We ran TASK on O(H) in trigonal Cs₂LiMnH₆ (P-3m1, no. 164) (16.7% O-doped) and found that its net spin moment of the cell is 3 μB and its largest spin moment on one atom is 3.064 μB.